Simulation summary

At the PBEsol ΔSCF on r2SCAN+rVV10 geometries level, a surface Ga atom (bonded to 3 O, and to O of the adsorbate; 0.2 Å below the adsorbate-free surface's top heavy atom) beside intact adsorbed hexafluoroacetylacetone (enol) on adsorbate-free β-Ga2O3(010) (areal coverage of 0.73 per square nanometer) (remark: its lab check passed, but had no case like this; the surface is metastable, as it has a lower form; its calibration, in a metal, may not carry over; at best metastable, as a reacted form is lower; a bond of the surface opens) shows a binding energy E_b of the gallium 2p3/2 level with respect to the vacuum level of the surface without adsorbates (calibrated to one measured line) of 1122.98 eV. At the HSE06 ΔSCF on r2SCAN+rVV10 geometries level, a surface Ga atom (bonded to 3 N, and to C of the adsorbate; level with the adsorbate-free surface's top heavy atom; one of 2 alike) beside intact adsorbed MgCp2 on bare GaN(10-10) (coverage 1.01 per nm²) (remark: its lab check passed, but had no case like this; partly dissociated, with a bond stretched by over 18%; its calibration, in a metal, may not carry over) shows a binding energy E_b of the gallium 2p3/2 level with respect to the vacuum level of the surface without adsorbates (calibrated to one measured line) of 1121.70 eV. At the r2SCAN ΔSCF on r2SCAN+rVV10 geometries level, a surface Ga atom (bonded to 3 As, and to O of the adsorbate; 0.5 Å below the adsorbate-free surface's top heavy atom) beside intact adsorbed HCOOH on bare GaAs(110) (coverage 0.74 per nm²) (remark: its lab check passed, but had no case like this; its calibration, in a metal, may not carry over) shows a binding energy E_b of the gallium 2p3/2 level with respect to the vacuum level of the surface without adsorbates (calibrated to one measured line) of 1122.03 eV.